VPt2Zn (space group #139) / DFT (r2SCAN) / volume: 14.4 Å³/atom
ScCoH6 (space group C2/c) / DFT (r2SCAN) / density: 3.46 g/cm³ / energy above competing phases: 56 meV/atom / cohesive energy: 3.12 eV/atom
GdCo2Ga3 (space group P6/mmm) / DFT (r2SCAN) / density: 8.62 g/cm³ / energy above competing phases: 65 meV/atom / cohesive energy: 4.04 eV/atom / states at Fermi level: 0.55 per eV per atom
CsFeCr2O8 (space group #12) / r2SCAN+U / density: 3.43 g/cm³ / energy above competing phases: -32 meV/atom
Ba2HgCdO4 (space group #123) / hybrid DFT (HSE06) / computed least direct gap: 1.40 eV
LiInGeO4 (space group #74) / DFT (r2SCAN) / net moment: 0.00 μB/atom
MnC2O5 (space group #5) / DFT-PBE / computed band gap: 2.92 eV
RhO(OH) (space group Cmc21), no spin / r2SCAN+U+rVV10 / energy of formation: -0.99 eV/atom
CaFe2SiO6 (space group Cc) / r2SCAN+U / net moment: 0.00 μB/atom
pyrite-type gold diantimonide / DFT (r2SCAN) / energy of formation: -0.06 eV/atom; vs observed: formation enthalpy = -19.46 kJ/mol (298 K)
CaReO3 (space group #62) / PBEsol with spin-orbit coupling / weak moment per magnetic atom: 0.067 μB / canting angle: 1.96 °
HgO (space group P4122) / r2SCAN+rVV10 / density: 10.67 g/cm³ / energy above competing phases: 77 meV/atom / cohesive energy: 2.17 eV/atom; vs observed: HgO (Pnma): density = 11.14 g/cm³ (298 K), cohesive energy = 400 kJ/mol (heats of formation)